First-principles data

According to DFT (PBE), Al substituting for Si (site 2 of 2) in Mg4SnSi3N8 (No. 5) (1 in 6) has a lattice constant a of 6.646 Å, a lattice constant b of 8.556 Å, a lattice constant c of 6.635 Å, a mean distance from the doped site to its 4 nearest neighbours of 1.919 Å and a change in volume per atom of 1.518 %.
According to r2SCAN meta-GGA, WMoC (No. 18) has a lattice constant a of 4.723 Å, a lattice constant b of 5.206 Å and a lattice constant c of 6.064 Å.